Calculated properties

- W3VS4Se4 in P3m1, neutral W vacancy (next to 6 Se), 36-atom cell: PBEsol+DMFT maximum dynamically screened moment of a d shell in the paramagnetic state 0.523 Bohr magnetons, instantaneous d-shell moment (maximum over sites) 1.841 Bohr magnetons